DFT results

* trigonal WZrS2Te2 in P3m1: rVV10 mean atomic volume 24.5 Å³ per atom